*Ru(OH) → *Ru + *OH on Ru(0001) was studied in harmonic transition-state theory on optB88-vdW//rev-vdW-DF2 (remark: the same calculation in rev-vdW-DF2 missed its lab check on barriers), where its log10 of the forward rate constant in s⁻¹ (200 °C) equals 3.5, its log10 of the forward rate constant in s⁻¹ (300 °C) equals 5.0, its log10 of the forward rate constant in s⁻¹ (400 °C) equals 6.1 and its log10 of the backward rate constant in s⁻¹ (300 °C, per site at unit coverages) equals 9.1.

Within r2SCAN+rVV10, the reaction O-H* + MoO2Cl2 → O-MoO2Cl* + HCl at a full inhibitor layer of (dimethylamino)trimethylsilane (bound by SiMe3(NMe2) + H* → SiC3H9* + C2H7N; 2.7 per nm²) on amorphous Al₂O₃ with 7.2 OH per 100 Å² of surface (surface cell area 1.11 nm²) (remark: one patch of a glass that a learned potential made; the slab has a lower form) is found to have a reacting H-Cl distance at the transition state of 1.50 Å, a reacting Mo-O distance at the transition state of 1.88 Å, a reacting O-H distance at the transition state of 1.31 Å and a reacting Mo-Cl distance at the transition state of 3.35 Å.

An O atom (bonded to 1 In, 2 Ga and 1 Zn; to 1 In, 1 Ga and 2 Zn without the defect; 3.51 Å from the defect) at interstitial H (charge -1; as a hydroxyl; nearest metals In at 2.6 Å, Zn at 2.6 Å, Ga at 3.0 Å, Ga at 3.0 Å and Ga at 3.1 Å) in low-density non-crystalline InGaZnO₄ (mass density 5.24 g/cm³) was studied in r²SCAN (remark: not checked against measurements; a learned potential made the glass; metals trap two of the electrons, and in HSE06 such forms are almost never as stable as charge +1; without the cell's charged background, about 0.2 eV higher per unit of positive charge; with the core hole its sign may differ), where its initial-state O 1s binding-energy shift (relative to its element's mean in the defect-free film) equals -0.56 eV and its initial-state O 1s binding-energy shift (relative to the same atom without the defect) equals -0.12 eV.

an unsupported (100) nanosheet comprising 5 cationic layers of orthorhombic Pca21-ZrO₂ (uncapped clean surfaces, c-axis polar) was studied in r2SCAN+rVV10 (remark: not checked against measurements; it may have no barrier to the lower form; only metastable), where its surface energy (mean of both faces) equals 1.75 J/m², its energy relative to the bulk monoclinic (P21/c) phase equals 596.7 meV per cation, its energy above the lowest structure found for this film equals 8 meV per cation and its magnitude of the difference between its faces' vacuum levels equals 0.01 eV.

polar o-ZrO₂ co-doped with cation-site Y (3.12%) and anion-site F (1.56%) (fully relaxed (zero stress), one Zr₃₁YO₆₃F SQS realization, single ferroelectric domain, Voigt axes 1 ∥ long lattice vector and 3 ∥ P counted from fluorite) was studied in r²SCAN (remark: not checked against measurements), where its piezoelectric constant d33 equals -1.8 pm/V, its piezoelectric constant d31 equals -3.7 pm/V, its piezoelectric constant d32 equals -2.9 pm/V, its piezoelectric constant d15 equals -3.7 pm/V, its piezoelectric constant d24 equals 8.5 pm/V and its piezoelectric constant d33,f of a clamped film (along c) equals -3.82 pm/V.

hydroxylated monoclinic HfO2(-111), with 2.3 terminal OH, 2.3 bridging OH and 2.3 H2O per nm² was studied in PBEsol ΔSCF on r2SCAN+rVV10 geometries (remark: its lab check passed, but had no case like this), where its core-level O 1s binding energy (interior line, about 5 Å deep, from the vacuum level, calibrated to one measured line) equals 534.89 eV.

adsorbed MoOCl₄ on clean Cu₂O(111) (undissociated, 0.81 molecules/nm²) was studied in RPBE-D3//r2SCAN+rVV10 (remark: not checked against measurements; partly dissociated, with a bond stretched by over 18%; the gap nearly closes, so it's sensitive to the cell and method; distant slab atoms move, so it may depend on the cell's size; the surface is metastable, as it has a lower form; at best metastable, as a reacted form is lower in r2SCAN+rVV10), where its adsorption energy (negative if bound) equals -3.26 eV.

An interstitial F atom (Fᵢ) in cubic diamond (carbon) (in the q = +1 charge state) was studied in r²SCAN (remark: rough, as an atom is too loosely held to be harmonic), where its on-site force constant of F (softest direction) equals 5.2 eV/Å², its on-site force constant of F (intermediate direction) equals 23.0 eV/Å² and its on-site force constant of F (stiffest direction) equals 96.1 eV/Å².

a single Mo adatom at a close-packed step on Mo(110) with Mg in every other edge site was studied in GGA-PBEsol (remark: the adatom is metastable, as it's lower once it enters or rearranges the surface; the added element's arrangement is assumed), where its energy at the step's foot relative to the terrace equals -0.751 eV.

the reaction [Si(C₆H₄O₂)(OH)₃]⁻(aq) ⇌ [SiO(C₆H₄O₂)(OH)₂]²⁻(aq) + H⁺(aq) (ligand, in any protonation state: catecholate) was studied in ωB97M-V/C-PCM//B3LYP-D4 with no outer waters and a literature proton hydration energy (remark: the same calculation in ωB97M-V/SMD missed its lab check), where its pKa at 25 °C equals 24.6.

Within rev-vdW-DF2, adsorbed TiCl₄ on clean RuAl(110) (coverage 1.00 per nm², reacted: split into TiCl3 (on Al and Ru) and Cl (on Al and Ru), 1 Ti-Cl bond opened) (remark: the same calculation in r2SCAN+rVV10 missed its lab check; other products may be lower) is found to have a reactive adsorption energy from the gas (negative if exothermic) of -2.79 eV.

Within r2SCAN+rVV10, the reaction Si-O + H2O → Si-OH + H-O of one molecule with one Si-O bond in amorphous SiO2 (at one 1.61 Å bond picked for a low transition state, with the attacked Si bonded to 4 O, and the leaving O to 2 Si at an angle of 132° to the bond, in the product) (remark: a learned potential made the glass) is found to have a Bader charge of the attacked Si of 3.24 e, a Bader charge of the leaving O of -1.50 e, a Bader charge of the molecule's O of -1.46 e and a Bader charge of the transferred H of 0.68 e.